Simulation summary

α-cristobalite SiO2(101) with 4.9 single silanols per nm², C atom (in C7H14HfN3; bonded to H, 2 C and Hf; one of 5 alike) of the adsorbed product of the step O-Hf(C5H5)(NMe2)2* + N2H4 → O-Hf(C5H5)(NMe2)(NHNH2)* + HNMe2 (earlier: HfCp(NMe2)3 binds at O-H and loses NMe2 as HNMe2), coverage 0.61 per nm²; r²SCAN ΔSCF on r²SCAN+rVV10 geometries (remark: not checked against measurements; the product may have lower forms); core-level C 1s binding-energy shift (relative to C bonded to H, 2 C and Hf in gaseous HfCp(NMe2)3) 0.59 eV; initial-state part of the C 1s shift (relative to C bonded to H, 2 C and Hf in gaseous HfCp(NMe2)3) 1.07 eV; final-state (screening) part of the C 1s shift (relative to C bonded to H, 2 C and Hf in gaseous HfCp(NMe2)3) -0.48 eV